Relaxed structures from a DFT study of O3 adsorbed on GaAs(100)-(2×2), ending in As dimers with one H each

They can include metastable forms and reference structures, such as a clean host or a free molecule. Learned potentials proposed many of the starting structures, and made any amorphous part.

A slab (As40Ga32H8O3), relaxed in r2SCAN+rVV10 with the first 36 atoms held:
83
Lattice="11.2952 0 0 0 11.2952 0 0 0 31" pbc="T T F"
H 3.93 3.989 5
H 10.189 4.482 5
H 9.578 9.637 5
H 4.541 10.13 5
As 6.582 0.918 6.049
As 1.889 1.906 6.049
As 0.935 6.565 6.049
As 7.537 7.554 6.049
As 3.645 3.647 6.444
As 10.473 4.824 6.444
As 9.293 9.295 6.444
As 4.826 10.472 6.444
Ga 2.819 0.202 7.573
Ga 5.653 2.621 7.573
Ga 0.199 2.83 7.589
Ga 2.625 5.642 7.589
Ga 8.466 5.85 7.573
Ga 0.005 8.269 7.573
Ga 5.846 8.477 7.589
Ga 8.273 11.289 7.589
As 9.883 1.412 8.899
As 7.059 4.236 8.864
As 4.236 7.059 8.899
As 1.412 9.883 8.864
As 4.236 1.412 9.125
As 9.883 7.059 9.125
As 1.412 4.236 9.158
As 7.059 9.883 9.158
Ga 0 0 10.434
Ga 5.648 0 10.434
Ga 2.824 2.824 10.434
Ga 8.471 2.824 10.434
Ga 0 5.648 10.434
Ga 5.648 5.648 10.434
Ga 2.824 8.471 10.434
Ga 8.471 8.471 10.434
As 1.469 1.348 11.838
As 4.27 4.201 11.846
As 9.828 4.284 11.847
As 7.083 7.028 11.845
As 4.187 9.927 11.836
As 9.924 9.858 11.843
As 7.042 1.457 11.859
As 1.381 7.075 11.855
Ga 11.292 2.807 13.079
Ga 5.619 8.481 13.13
Ga 8.529 0.038 13.17
Ga 2.815 5.611 13.178
Ga 11.291 8.474 13.349
Ga 5.657 2.853 13.369
Ga 8.438 5.65 13.384
Ga 2.834 11.264 13.402
As 9.975 1.444 14.536
As 1.38 4.147 14.514
As 4.216 7.064 14.489
As 7.054 9.918 14.455
As 4.266 1.432 14.837
As 9.836 7.099 14.832
As 1.402 9.831 14.832
As 7.02 4.277 14.88
Ga 8.592 2.751 16.031
Ga 0.069 5.539 16.004
Ga 5.922 0.042 16.081
Ga 0.044 0.157 16.115
Ga 2.647 2.816 16.146
Ga 5.585 5.916 16.122
Ga 2.796 8.209 16.094
Ga 8.21 8.541 16.083
O 10.021 4.105 16.67
As 4.801 9.339 17.216
As 9.3 10.525 17.231
As 3.572 4.852 17.258
As 7.645 1.052 17.607
As 1.641 1.163 17.635
As 1.747 6.513 17.592
As 6.544 7.603 17.641
O 9.921 4.301 18.123
O 11.197 4.039 18.647
H 3.873 4.532 18.704
H 4.482 9.67 18.656
H 9.604 10.191 18.674
As 0.059 2.231 19.142
H 1.167 2.676 20.086

A slab (As40Ga32H8O3), relaxed in r2SCAN+rVV10 with the first 36 atoms held:
83
Lattice="11.2952 0 0 0 11.2952 0 0 0 31" pbc="T T F"
H 3.93 3.989 5
H 10.189 4.482 5
H 9.578 9.637 5
H 4.541 10.13 5
As 6.582 0.918 6.049
As 1.889 1.906 6.049
As 0.935 6.565 6.049
As 7.537 7.554 6.049
As 3.645 3.647 6.444
As 10.473 4.824 6.444
As 9.293 9.295 6.444
As 4.826 10.472 6.444
Ga 2.819 0.202 7.573
Ga 5.653 2.621 7.573
Ga 0.199 2.83 7.589
Ga 2.625 5.642 7.589
Ga 8.466 5.85 7.573
Ga 0.005 8.269 7.573
Ga 5.846 8.477 7.589
Ga 8.273 11.289 7.589
As 9.883 1.412 8.899
As 7.059 4.236 8.864
As 4.236 7.059 8.899
As 1.412 9.883 8.864
As 4.236 1.412 9.125
As 9.883 7.059 9.125
As 1.412 4.236 9.158
As 7.059 9.883 9.158
Ga 0 0 10.434
Ga 5.648 0 10.434
Ga 2.824 2.824 10.434
Ga 8.471 2.824 10.434
Ga 0 5.648 10.434
Ga 5.648 5.648 10.434
Ga 2.824 8.471 10.434
Ga 8.471 8.471 10.434
As 9.892 4.175 11.768
As 1.408 7.104 11.836
As 1.463 1.366 11.883
As 7.018 1.478 11.862
As 4.27 4.209 11.866
As 7.071 7.03 11.855
As 4.205 9.911 11.863
As 9.902 9.876 11.866
Ga 8.45 0.032 13.195
Ga 0.012 2.824 13.186
Ga 8.328 5.354 13.169
Ga 2.867 5.688 13.178
Ga 5.703 8.561 13.235
Ga 0.142 8.608 13.323
Ga 5.639 2.858 13.42
Ga 2.833 11.261 13.425
As 9.874 6.916 14.283
As 9.896 1.435 14.526
As 1.327 4.376 14.538
As 4.263 7.111 14.524
As 6.991 10.073 14.618
O 8.406 7.713 14.672
As 4.179 1.481 14.875
As 7.065 4.26 14.943
As 1.411 9.892 14.977
Ga 8.533 2.633 16.136
Ga 2.574 2.914 16.073
Ga 5.684 5.995 16.146
O 10.199 6.538 16.103
Ga 5.808 0.146 16.166
Ga 11.225 0.237 16.173
Ga 2.884 8.25 16.169
Ga 8.216 8.591 16.353
Ga 0.472 5.465 16.581
O 9.993 7.801 16.84
As 3.775 4.793 17.252
As 4.771 9.424 17.29
As 10.561 3.502 17.444
As 9.221 10.661 17.407
As 7.478 1.105 17.719
As 1.053 1.82 17.672
As 6.458 7.666 17.791
As 2.159 6.58 17.87
H 4.155 4.356 18.649
H 4.338 9.723 18.708
H 10.215 3.731 18.896
H 9.619 10.474 18.854
